Computed values

Calculations on randomly distributed N interstitials in orthorhombic NiSi (nickel monosilicide) (Pnma, No. 62) (12.0 per 100 lattice sites) with GGA-PBEsol (remark: a cell changed shape, which a film might not allow) yield a density of 5.85 g/cm^3 and a volumetric strain with respect to the ideal crystal with an equal number of sites (error bar of at least 0.5 percentage points) of 8.0 %.

Calculations on the gas-phase reaction BMe2(NEtMe) → BHMe2 + MeN=CHMe with transition-state theory on PBE0-D3(BJ) (remark: not checked against measurements) yield a decadic logarithm of k∞ in s⁻¹ at a temperature of 200 °C of -12.3, a decadic logarithm of k∞ in s⁻¹ at a temperature of 300 °C of -7.8 and a decadic logarithm of k∞ in s⁻¹ at a temperature of 400 °C of -4.7.

Calculations on an O atom (bonded to 2 Al at 1.76 to 1.78 Å with an angle of 126°; 1.0 Å into the amorphous Al2O3 from the interface) in a stack of amorphous Al2O3 on β-Ga2O3(-201) with r2SCAN ΔSCF on HSE06 geometries (remark: atoms' shifts narrowly missed their lab check; one small model of the interface; the glass has partly ordered; includes this model's interface dipole) yield a shift in the oxygen 1s binding energy from its average in the interior of the beta-Ga₂O₃ of -0.17 eV.

With PBEsol on r2SCAN+rVV10 geometries, we obtain for rock-salt MgO ((001) film at +2% biaxial strain, space group I4/mmm, pseudocubic axes a ≤ b) (remark: not checked against measurements) an average a-axis dynamical effective charge of magnesium of 1.98 e, a ⟨Z*_bb⟩ of Mg of 1.98 e, a mean Mg Born charge Z* parallel to the c axis of 1.95 e, an average a-axis dynamical effective charge of oxygen of -1.98 e, a ⟨Z*_bb⟩ of O of -1.98 e and a mean O Born charge Z* parallel to the c axis of -1.95 e.

With transition-state theory on RPBE//r2SCAN+rVV10, we obtain for the reaction O-ZrCl3* + H → O-ZrCl2* + HCl (ligand's removal by a hydrogen atom; following O-H* + ZrCl4 → O-ZrCl3* + HCl; the grafted Zr is bonded to one O and one OH of the surface) on α-cristobalite SiO₂(101) slab with 4.9 single Si–OH groups per square nanometer of surface (1.63 nm² cell) (remark: not checked against measurements; the products lie above the transition state) a log10 of the barrier-crossing rate in s⁻¹ per vacant site from the gas phase at 100 °C and 1 Torr of 2.1, a log10 of the barrier-crossing rate in s⁻¹ per vacant site from the gas phase at 200 °C and 1 Torr of 2.8, a log10 of the barrier-crossing rate in s⁻¹ per vacant site from the gas phase at 300 °C and 1 Torr of 3.3 and a log10 of the barrier-crossing rate in s⁻¹ per vacant site from the gas phase at 400 °C and 1 Torr of 3.7.

With r²SCAN, we obtain for Cd on Hf's site in monoclinic HfO2 (P21/c) (net spin 1 μB at charge -1 and 0 μB at charge -2) (remark: one charge is never the lowest (negative U); such values missed their lab check) an effective vibrational quantum ħΩ at charge -1 along the generalized coordinate Q between charge states -1 and -2 of 22 meV, a structural relaxation energy of the q = -2 state from the atomic positions of the q = -1 state of 0.86 eV, a Huang–Rhys factor S for relaxation in charge state -2 from the geometry of charge state -1 of 24, an effective vibrational quantum ħΩ at charge -2 along the generalized coordinate Q between charge states -1 and -2 of 29 meV and a free-to-bound emission linewidth at 0 K (electron capture in charge state -1) of 0.49 eV.

Calculations on the aqueous [Cu(C₂H₃N₃)(OH)] complex (linear, singlet, ligand bound by 1 ring N, protonated at ring N; ligand, in any protonation state: 1,2,4-triazole) with B3LYP-D4/C-PCM with 12 explicit outer waters yield a ⟨r(Cu–N_ring)⟩ of 1.888 Å, an average Cu–O(hydroxide) bond length of 1.848 Å, a total number of HBs donated to the outer solvating waters of 2 and a count of accepted hydrogen bonds from outer-sphere water of 3.

With transition-state theory with Eckart tunneling on CCSD(T)//ωB97X-D3(BJ), we obtain for the gas-phase silylation SiH2Cl2 + Si2H6 → SiH3SiHCl2 + SiH4 (remark: not checked against measurements) a log10 k_HPL at 100 °C (k in cm³/molecule/s) of -51.8, a log10 k_HPL at 200 °C (k in cm³/molecule/s) of -43.9, a log10 k_HPL at 300 °C (k in cm³/molecule/s) of -38.8 and a log10 k_HPL at 400 °C (k in cm³/molecule/s) of -35.1.

With transition-state theory on rev-vdW-DF2//r2SCAN+rVV10, we obtain for the reaction HfCp(NMe2)3 → C11H22HfN3* + H* (by C-H scission; HfCp(NMe2)3 = (cyclopentadienyl)tris(dimethylamido)hafnium) at a full inhibitor layer of hexanethiol (bound by HexSH → C6H13S* + ½ H2; 6.1 per nm²), less one molecule per cell, on clean (111) surface of copper (1.48 nm² cell, gas at 10 Pa) (remark: not checked against measurements; a lower path may exist; a surface atom is drawn up, over an unknown barrier; from a constrained structure, not a true saddle; the final products' energy is unknown; with estimated vibrations) a common logarithm of the net per-site reaction rate in s⁻¹ at 150 °C, competition from other reactions ignored of -41.9, a common logarithm of the net per-site reaction rate in s⁻¹ at 250 °C, competition from other reactions ignored of -34.4 and a common logarithm of the net per-site reaction rate in s⁻¹ at 350 °C, competition from other reactions ignored of -29.3.

Calculations on a surface Zn atom (bonded to 4 O; 1.2 Å below the adsorbate-free surface's top heavy atom; one of 3 alike) beside reacted AlMe2Cl (split into C2H6Al (on O) and Cl (on Zn)) on hydroxylated wurtzite ZnO(0001) surface with 5.6 OH per nm² in bridge sites (coverage 0.92 per nm²) with PBEsol ΔSCF on r2SCAN+rVV10 geometries (remark: its lab check passed, but had no case like this; the slab has an unscreened polarization field; the slab's own field lowers the top's lines by roughly 0.2 eV against the substrate's; other products may be lower) yield a Zn 2p3/2 binding energy shift relative to the substrate peak of 0.39 eV.

With r2SCAN+rVV10//rev-vdW-DF2, we obtain for WF₃_ads on tungsten (110) (remark: the same calculation in rev-vdW-DF2 missed its lab check on binding energies) a harmonic-oscillator adsorption free energy at 10 Pa, 200 °C of -4.16 eV, a harmonic-oscillator adsorption free energy at 10 Pa, 300 °C of -3.88 eV and a harmonic-oscillator adsorption free energy at 10 Pa, 400 °C of -3.59 eV.

With HSE06 on r2SCAN geometries, we obtain for an O atom (bonded to 2 Ga and 1 Zn; 2.91 Å from the defect) at interstitial H (charge +1; as a hydroxyl; nearest metals Zn at 2.5 Å, Zn at 2.5 Å, In at 2.7 Å, Ga at 2.9 Å and Zn at 3.0 Å) in amorphous mixed oxide of indium, gallium and zinc in the atomic proportions 1:3:6 (remark: such values missed their lab check; a learned potential made the glass; the structure isn't a minimum in HSE06) a ¹⁷O C_Q of -4.93 MHz.

With rev-vdW-DF2, we obtain for the band of the symmetric N-H stretch of NH2 bonded to N and Ru (one mode per cell) at the reacting site after the step N2H4 → NHNH2* + H* (N2H4 dissociates at a bond to H) on pristine Ru(0001) slab (1.0 nm² cell) (remark: the product may have lower forms) a mean internuclear distance r of the bonds taking part in the stretch of 1.031 Å.

Calculations on the reaction Nb(N(CH3)2)5* + H* → Nb(N(CH3)2)4* + HN(CH3)2* on Si-terminated NbSi2(10-12) with harmonic transition-state theory on RPBE//rev-vdW-DF2 (remark: the saddle is only one stage's, and another may be higher; DFT didn't follow the whole path) yield a log10 of the forward reaction rate per site in s⁻¹ at unit coverages and 200 °C of 7.0, a log10 of the forward reaction rate per site in s⁻¹ at unit coverages and 300 °C of 7.9, a log10 of the forward reaction rate per site in s⁻¹ at unit coverages and 400 °C of 8.6 and a log₁₀(k_−1/s⁻¹), reverse step, per site with θ = 1 for each reacting adsorbate, T = 300 °C of 2.9.

Calculations on the gas-phase dissociation Ru(CO)2(CNMe)⁺ → Ru(CO)(CNMe)⁺ + CO (CNMe: methyl isocyanide) with ωB97M-V//ωB97X-D3(BJ) (remark: not checked against measurements; unsure, as CCSD(T) disagrees) yield a dissociation energy (T = 0 K) of 1.63 eV.

With r²SCAN, we obtain for an extra La atom in phosphosilicate glass with one P to eight Si (Fermi level at mid-gap) (remark: not checked against measurements; the glass is a bond-switching model) a preferred charge state of 1 e.

Calculations on wz-Al₀.₇₅Sc₀.₂₅N:Ca,Hf with 8.33% Ca and 8.33% Hf as percentages of all cation sites (stress-free, one quasi-random Al28Sc12Hf4Ca4N48 cell) with r²SCAN (remark: the same calculation in HSE06 missed its lab check) yield a computed energy band gap (counting any defect levels) of 2.51 eV.

With r²SCAN, we obtain for a defect of charge +2 consisting of holes self-trapped as a peroxide in an amorphous oxide of indium, gallium and zinc in the atomic ratio 1:2:1 (on atoms within a few Å of an O site at the top of the valence band, originally bonded to Zn at 1.89 Å, Zn at 1.92 Å, Zn at 1.94 Å) (remark: a learned potential made the glass; not checked against measurements, and a related check on crystals missed; a single hole may be bound too weakly; one site in one model; includes a lasting rearrangement of the glass; the holes would rather be in the valence band) a trap depth E_c − E_t (+2/+1) of 1.80 eV and a trap level E_t − E_v (+2/+1) of -0.13 eV.

With RPBE on r2SCAN geometries, we obtain for a neutral Si vacancy (VSi) in hexagonal TaSi₂ (tantalum disilicide) (P6₂22, No. 180) (remark: not checked against measurements) a formation energy with μ_Si = E_bulk(Si) of 1.81 eV.

With r2SCAN+rVV10 with HSE06 band edges, we obtain for a B interstitial (Bᵢ) in CdI2-type hafnium disulfide (remark: a lower state may be missing; the guest may have taken a host atom's site) a highest stable defect charge state of 3 e.

Calculations on an interstitial N atom beneath the θ-CuAl₂(001) surface with Al termination (the most weakly bound atom of an adsorbed layer of 5.5 N atoms/nm² (4 per cell), with the others left on the surface, most stable site up to 2.15 Å deep) with RPBE on rescaled rev-vdW-DF2 geometries (remark: the same calculation in rev-vdW-DF2 missed its lab check on pure metals; a whole plane shifted sideways, so it may depend on the slab's size) yield an energy relative to adsorbed N of 0.78 eV.

Calculations on a vacant O site near the interface of the Hf₀.₅Zr₀.₅O₂/SiO₂ stack on the (001) face of Si (0.8 Å into the amorphous SiO2 from interface 3, the second interface of SiO2 with Hf0.5Zr0.5O2, at a site bonded to 1 Hf + 1 Si + 1 Zr) with TASK (remark: one site in one model; a metastable level in HSE06; not converged with the cell's size; the same calculation in HSE06 missed its lab check) yield an E_t − E_v (+2/+1), Si of 0.23 eV.

With LAK on r2SCAN geometries, we obtain for an O atom (bonded to 3 Ga; 3.03 Å from the defect) at interstitial H (charge -1; as a hydroxyl; nearest metals Ga at 2.6 Å, Ga at 2.6 Å, Ga at 2.7 Å, Ga at 2.8 Å and Ga at 2.8 Å) in amorphous In-Ga-O with In:Ga = 1:5 (remark: such values missed their lab check; a learned potential made the glass; metals trap two of the electrons, and in HSE06 such forms are almost never as stable as charge +1; includes a lasting rearrangement of the glass; the sign means little, as η is near 1) a ¹⁷O C_Q of -4.85 MHz.

Calculations on an O vacancy near the interface of amorphous Al₂O₃ on cubic bixbyite In₂O₃(001) (4.8 Å into the bixbyite In2O3 from interface 2, total charge 0, reaction: the O vacancy + H2 → 2 H on its cations) with HSE (remark: one path at one site in one model; not checked against measurements) yield a ΔE‡ (forward) of 0.69 eV, a reverse barrier of 1.49 eV and a reaction energy ΔE_r (E_FS − E_IS) of -0.79 eV.